Crystal; System; Theory; Remark; log10(net TOF / s⁻¹) at 150 °C, without competing reactions; log10(net TOF / s⁻¹) at 250 °C, without competing reactions; log10(net TOF / s⁻¹) at 350 °C, without competing reactions; log10(net TOF / s⁻¹) at 450 °C, without competing reactions
dried amorphous SiO2, with strained, exposed Si and 1.4 free OH per nm²; reaction AsH3 → AsH2* + H* (with the H going to the surface's O, opening one of the surface's Si-O bonds), 1.45 nm² cell, gas at 10 Pa; transition-state theory on optB88-vdW//r²SCAN+rVV10; "r2SCAN+rVV10 missed its lab check on sticking probabilities; one patch of a glass that a learned potential made; the slab has a lower form"; -6.4; -5.0; -3.9; -3.5